DFT results

Formula; Symmetry; System; Theory; Remark; Result
rock-salt CdS; Fm-3m; +0.5% uniaxial strain along [111]; PBEsol+D3(BJ); -; "energy relative to the unstrained cell 0.115 meV/atom; uniaxial stress, positive in tension 0.462 GPa"
SSb; P-3m1, No. 164; +0.75% shear strain between [11-20] and [0001]; PET-OMat-S+D3(BJ) (machine-learned potential); -; "energy relative to the unstrained cell 0.093 meV/atom; shear stress 0.159 GPa"
VFe4AlSi2; R-3m; -2.25% biaxial strain in the (10-10) plane, other dimensions held; r2SCAN; -; "energy relative to the unstrained cell 23.05 meV/atom; mean in-plane stress, positive in tension -16.28 GPa"
wurtzite aluminium nitride; P63mc, No. 186; -2.4% biaxial strain in the (11-20) plane, other dimensions held; rMS-RPBEl; -; "energy relative to the unstrained cell 19.21 meV/atom; mean in-plane stress, positive in tension -12.13 GPa"
rock-salt NaCl; -; +0.8% biaxial strain in the (110) plane; PBEsol; -; "energy relative to the unstrained cell 0.420 meV/atom; mean in-plane stress, positive in tension 0.385 GPa"
CdCu4Sc; F-43m, No. 216; +2.4% biaxial strain in the (110) plane; PET-MAD-S 1.6 (machine-learned potential); -; "energy relative to the unstrained cell 9.610 meV/atom; mean in-plane stress, positive in tension 4.383 GPa"
Al3PSb2; I-4m2, No. 119; -1% biaxial strain in the (110) plane; r2SCAN; -; "energy relative to the unstrained cell 1.698 meV/atom; mean in-plane stress, positive in tension -1.052 GPa"
Se6Ti2Zr; R-3, No. 148; +4.5% biaxial strain in the (0001) plane, other dimensions held; r2SCAN+D3(BJ); -; "energy relative to the unstrained cell 38.80 meV/atom; mean in-plane stress, positive in tension 5.539 GPa"
half-Heusler HfPtGe; F-43m; +3.6% uniaxial strain along [001], other dimensions held; r2SCAN; -; "energy relative to the unstrained cell 16.55 meV/atom; uniaxial stress, positive in tension 7.373 GPa"
AsBaISr; R3m, No. 160; -0.8% biaxial strain in the (11-20) plane; MACE-MPA-0 (machine-learned potential); -; "energy relative to the unstrained cell 0.719 meV/atom; mean in-plane stress, positive in tension -0.374 GPa"
MgS4SeZn4; R3m, No. 160; +3% biaxial strain in the (0001) plane, other dimensions held; PET-OMat-S (machine-learned potential); -; "energy relative to the unstrained cell 16.83 meV/atom; mean in-plane stress, positive in tension 3.917 GPa"
BaPdO3; P63mc; +2.4% uniaxial strain along [11-20], other dimensions held; PBEsol; -; "energy relative to the unstrained cell 2.927 meV/atom; uniaxial stress, positive in tension 2.541 GPa"
Pb3S4Sr; R-3m, No. 166; +1% uniaxial strain along [1-100], other dimensions held; PBEsol; -; "energy relative to the unstrained cell 0.786 meV/atom; uniaxial stress, positive in tension 0.959 GPa"
Ac2Cs2S3Se; Pm, No. 6; +1.6% uniaxial strain along [100]; PBEsol; -; "energy relative to the unstrained cell 1.417 meV/atom; uniaxial stress, positive in tension 0.827 GPa"
Ga2SeTe2; Imm2, No. 44; +3% biaxial strain in the (001) plane, other dimensions held; LDA; -; "energy relative to the unstrained cell 12.10 meV/atom; mean in-plane stress, positive in tension 2.317 GPa"
calcium tungsten oxide; P2/c, No. 13; +1.6% biaxial strain in the (100) plane, other dimensions held; vdW-DF-cx; -; "energy relative to the unstrained cell 4.528 meV/atom; mean in-plane stress, positive in tension 3.488 GPa"
wurtzite indium(III) arsenide; P63mc, No. 186; -1.5% biaxial strain in the (0001) plane; PBEsol; -; "energy relative to the unstrained cell 4.793 meV/atom; mean in-plane stress, positive in tension -1.845 GPa"
RbK2InCl4; P2/m; +1.5% biaxial strain in the (001) plane, other dimensions held; PET-OMat-S (machine-learned potential); -; "energy relative to the unstrained cell 1.708 meV/atom; mean in-plane stress, positive in tension 0.509 GPa"
Ba2IrO6Zn; Fm-3m, No. 225; -2% biaxial strain in the (001) plane; PET-OMat-S (machine-learned potential); not the ground state; "energy relative to the unstrained cell 5.944 meV/atom; mean in-plane stress, positive in tension -3.587 GPa"
Rb2TeS2; Cmc21; +1% biaxial strain in the (001) plane; LDA; -; "energy relative to the unstrained cell 0.979 meV/atom; mean in-plane stress, positive in tension 0.528 GPa"
Au2ZnSiS4; Pmn21; -2.4% biaxial strain in the (001) plane; r2SCAN; -; "energy relative to the unstrained cell 4.055 meV/atom; mean in-plane stress, positive in tension -1.319 GPa"
FGeLaN2; Cmcm, No. 63; -2.4% uniaxial strain along [100], other dimensions held; PBEsol+D3; -; "energy relative to the unstrained cell 3.600 meV/atom; uniaxial stress, positive in tension -3.284 GPa"
AlBN2; Cm; +0.5% biaxial strain in the (010) plane; SCAN+rVV10; -; "energy relative to the unstrained cell 0.615 meV/atom; mean in-plane stress, positive in tension 2.675 GPa"
Ru2Pt3; R-3m; +2.4% biaxial strain in the (0001) plane; PET-OMat-S (machine-learned potential); -; "energy relative to the unstrained cell 24.91 meV/atom; mean in-plane stress, positive in tension 10.64 GPa"
zinc-blende MgSe; F-43m; +2.4% biaxial strain in the (111) plane; PBEsol; -; "energy relative to the unstrained cell 7.494 meV/atom; mean in-plane stress, positive in tension 1.909 GPa"
AgAl2LiSe4; I-42m, No. 121; +5.4% shear strain between [110] and [001]; PET-OMAD-S (machine-learned potential); -; "energy relative to the unstrained cell 3.945 meV/atom; shear stress 0.970 GPa"
CdMgS2; Pmn21; -1.2% uniaxial strain along [001]; r2SCAN; -; "energy relative to the unstrained cell 0.305 meV/atom; uniaxial stress, positive in tension -0.332 GPa"
Ge2S10Sn3; P-3m1, No. 164; -2.4% biaxial strain in the (0001) plane; rVV10; -; "energy relative to the unstrained cell 12.00 meV/atom; mean in-plane stress, positive in tension -3.744 GPa"
BiCuO8W2; P1, No. 1; +0.5% biaxial strain in the (001) plane; PBEsol; -; "energy relative to the unstrained cell 0.367 meV/atom; mean in-plane stress, positive in tension 0.889 GPa"
CuSSe2SnY; Cc, No. 9; +1.2% biaxial strain in the (100) plane; PBEsol; -; "energy relative to the unstrained cell 1.921 meV/atom; mean in-plane stress, positive in tension 1.123 GPa"
fcc iridium; Fm-3m, No. 225; +1.6% biaxial strain in the (111) plane; PET-OMAD-S (machine-learned potential); -; "energy relative to the unstrained cell 17.81 meV/atom; mean in-plane stress, positive in tension 11.86 GPa"
1T-hafnium(IV) selenide; P-3m1, No. 164; -0.8% uniaxial strain along [1-100]; LDA; -; "energy relative to the unstrained cell 0.736 meV/atom; uniaxial stress, positive in tension -0.946 GPa"